crystal, system, method, remark, result
a Ge dangling bond (backed by three Si) near the interface of SiO2 on relaxed Si0.75Ge0.25(001), "0.5 Å into the Si0.75Ge0.25 from interface 2, total charge +1, reaction: Ge-H + H in a bond of the channel → bare Ge + H2", r2SCAN + transition-state theory with a kT/h prefactor, one path at one site in one model; the same calculation in HSE06 missed its lab check, "log10(k_reverse [s⁻¹]) at 125 °C, incl. ZPE 2.3; log10(k_reverse [s⁻¹]) at 400 °C, incl. ZPE 6.9"
amorphous InGaZnO4 of low density (5.53 g/cm³), "O atom (bonded to 2 In and 2 Zn; 3.83 Å from the defect) at interstitial H (charge -1; as a hydroxyl; nearest metals Zn at 2.4 Å, In at 2.5 Å, In at 2.5 Å, In at 2.6 Å and Ga at 2.9 Å)", r²SCAN, "such values missed their lab check; a learned potential made the glass; it may ionize in a larger cell; metals trap two of the electrons, and in HSE06 such forms are almost never as stable as charge +1", ¹⁷O quadrupole coupling constant (C_Q) 2.42 MHz; quadrupolar asymmetry parameter ηQ 0.79
gaseous AsH, -, PBE0-D3(BJ), -, As-H bond length (central atom to ligand) 1.528 Å; IAO net atomic charge on the central arsenic atom 0.01 e; net Bader charge on the As center 0.28 e
(111) TB in monoclinic ZrO2, -, HSE06, not checked against measurements, work of separation 1.49 J/m^2
gaseous InMe(CH2tBu), name: methyl(neopentyl)indium, ωB97M-V//ωB97X-D3(BJ), not checked against measurements, adiabatic ionization energy 5.52 eV
ligand substitution [Al(H2O)6]³⁺ + C2H3O3⁻ → [Al(C2H3O3)(H2O)4]²⁺ + 2 H2O in water, "ligand, in any protonation state: glycolate", r2SCAN-D4/SMD//B3LYP-D4 with no outer waters, the same calculation in ωB97M-V/SMD missed its lab check; the method's mean absolute error on like measurements is 8.8 log units, log10 of the complex formation constant at 25 °C 11.0
an extra Ni atom in amorphous SiO2, Fermi level at mid-gap, HSE06 on r2SCAN geometries, not checked against measurements; a learned potential made the glass, charge state with the lowest formation energy 1 e
"hydroxylated monoclinic HfO2(-111), with 2.3 terminal OH and 2.3 bridging OH per nm²", "surface Hf atom (bonded to 6 O, and to F of the adsorbate; 2.0 Å below the adsorbate-free surface's top heavy atom) beside reacted HF (split into F (on Hf) and H (on O)), coverage 0.76 per nm²", PBEsol ΔSCF on r2SCAN+rVV10 geometries, "its lab check passed, but had no case like this; its calibration, in a metal, may not carry over; other products may be lower; less sure for a transition metal in a compound", "Hf 4f7/2 binding energy (referenced to the vacuum level of the adsorbate-free surface, calibrated to one measured line) 21.11 eV"